First-principles data

Within HSE06 hybrid DFT, Tm3O4F [C2/m] (remark: 4f levels left out) is found to have a computed VBM–CBM gap of 5.97 eV.

Within r²SCAN+U, orthorhombic BaCu2O4 [Cmmm, no. 65] (temperature: 300) is found to have a maximum directional κL at room temperature from the r2SCAN+U phonon Boltzmann transport equation of 23.27 W/(m K), an average κL at room temperature without isotope scattering (r2SCAN+U, phonon BTE) of 10.22 W/(m K), a four-phonon scattering fraction for heat-carrying modes at room temperature from the Boltzmann transport equation with r2SCAN+U of 10.6 %, a phonon mean free path at 50% cumulative lattice thermal conductivity at room temperature (BTE, r2SCAN+U) of 12.3 nm, a lattice thermal conductivity along the a axis at room temperature from the Boltzmann transport equation with r2SCAN+U of 3.91 W/(m K) and a lattice contribution to the thermal conductivity along b at room temperature (Peierls–Boltzmann equation, r2SCAN with a Hubbard U correction) of 23.27 W/(m K).

rhombohedral NiO2 (nickel dioxide) [R-3m, no. 166] was studied in r²SCAN+U, where its cell volume per atom equals 10.3 Å³ per atom.

the tetragonal In2Mg2PdRh (100) surface [P-4m2, no. 115] was studied in r2SCAN meta-GGA, where its electron work function equals 3.84 eV.

SiC [R-3m] (temperature: 900, bands: hse06, carriers: holes, doping: 19) was studied in r²SCAN's bands fitted to HSE06's (with spin-orbit coupling), where its Eg used (HSE06+SOC) equals 1.78 eV.

Within r2SCAN meta-GGA, trigonal CaN2O2Y3 [P3m1, no. 156] is found to have a smallest eigenvalue of the plasma frequency tensor of 0.06 eV, a principal plasma energy ratio ħω_p,mid/ħω_p,max of 1, a solar absorptance of a flat surface of 80 %, a daylight transmittance at a film thickness of 10 nm of 83 %, a quasi-static Q_LSPR (−ε1/ε2) at 633 nm of 0.00 and a R at 633 nm of 16 %.

Within HSE06 hybrid DFT, orthorhombic Ir2PtSe5Te [Pnma, no. 62] is found to have a computed direct gap Eg^dir of 1.05 eV.

Within r2SCAN meta-GGA, monoclinic MgS2Sb2Se2 [C2/m, no. 12] is found to have a B0 of 19 GPa.